Simulation summary

[r2SCAN+rVV10] α-cristobalite SiO2(101) with 4.9 single silanols per nm², reaction O-SiHCl2* + H2O → O-SiHCl(OH)* + HCl (co-reactant's ligand exchange; following O-H* + SiHCl3 → O-SiHCl2* + HCl; the grafted Si is bonded to one O of the surface), 1.63 nm² cell: product-state bond length of the newly formed Si–O bond = 1.63 angstrom, product-state bond length of the newly formed H–O bond = 0.98 angstrom
[r2SCAN molecular dynamics] Si(100)-(2×1), with one NH2 and one H on each dimer, and every NH2 on the same side of the row, recoil ejection of H from the surface, kick along the outward normal to the H atom, which has 1 H-N bond to the surface and is outermost, 1.18 nm² cell at 0 K, one trajectory after a recoil of 5.447 eV: outward z-displacement of H at time 1.76 fs = 0.53 angstrom, outward z-displacement of H at time 4.1 fs = 1.03 angstrom, outward z-displacement of H at time 8.45 fs = 1.50 angstrom, outward z-displacement of H at time 14.72 fs = 2.00 angstrom, outward z-displacement of H at time 21.06 fs = 2.50 angstrom
[PBE0-D3(BJ)//ωB97X-D3(BJ)] the gas-phase silylation Al(CH3)3 + SiHCl3 → Al(SiCl3)(CH3)2 + CH4 (remark: not checked against measurements): enthalpy change of the reaction at 298 K = -26.8 kJ/mol
[one-shot HSE06 on r2SCAN+rVV10 orbitals and geometries] a free-standing (101) film of 6 cation layers cut from tetragonal (P42/nmc) Hf0.5Zr0.5O2, indexed on a 3.6 × 3.6 × 5.2 Å cell, Hf and Zr in alternate planes, bare, doped with 2 N for O and 1 O vacancy per 45 Å² cell, dopants in the second cation layer (remark: the same calculation in r2SCAN+rVV10 missed its lab check; the doped film is only metastable; the doped film is only metastable with the dopants in the middle): segregation energy relative to dopants at the film center (negative when segregation is favored) = -0.576 eV per N
[r2SCAN+rVV10] SiMe3(NHSiMe3) adsorbed on bare monoclinic WO3(001), coverage 0.92 per nm², intact (remark: the gap nearly closes, so it's sensitive to the cell and method; at best metastable, as a reacted form is lower in r2SCAN+rVV10): shortest adsorbate–surface H–W distance = 2.60 angstrom, minimum H-bond length, adsorbate N-H···O (H···acceptor distance) = 2.26 angstrom, largest adsorption-induced change in Si-C bond length = 0.020 angstrom
[r2SCAN+rVV10] initially clean monoclinic HfO2(-111) with 0.8 O atoms per nm² replaced by S, 1.31 nm² cell: mean Bader charge before modification of surface Hf bonded to 1 S of the added atoms = 2.69 e, post-modification mean Bader charge of surface Hf bound to 1 added S = 2.63 e, mean interatomic distance, prior to modification, along the Hf–O back bonds that stay intact, for surface Hf binding 1 added S = 2.106 angstrom, mean d(Hf–O) of intact back bonds, post-modification, surface Hf with 1 added S = 2.099 angstrom
[rev-vdW-DF2] Al(acac)I2 adsorbed on Al/Co-terminated CoAl(110), acac: acetylacetonate (remark: this method missed its lab check on binding energies; an adsorbate has partly split; some starts fell apart, so it may be short-lived): adsorption Gibbs free energy ΔG_ads(T, p) at T = 200 °C and p = 10 Pa, harmonic approximation = -1.94 eV, adsorption Gibbs free energy ΔG_ads(T, p) at T = 300 °C and p = 10 Pa, harmonic approximation = -1.66 eV, adsorption Gibbs free energy ΔG_ads(T, p) at T = 400 °C and p = 10 Pa, harmonic approximation = -1.37 eV
[LAK on r2SCAN geometries] non-crystalline In–Ga–Zn oxide with [In]:[Ga]:[Zn] = 2:1:1, O atom (bonded to 3 In and 1 Ga; 2.75 Å from the defect) at an O vacancy (charge 0; the missing O was bonded to 2 In, 1 Ga and 1 Zn; nearest metals Ga at 1.7 Å, In at 2.0 Å, In at 2.2 Å, Zn at 2.2 Å and Zn at 3.1 Å) (remark: such values missed their lab check; a learned potential made the glass; it may ionize in a larger cell): ¹⁷O quadrupole coupling C_Q (eQV_zz/h) = -2.00 MHz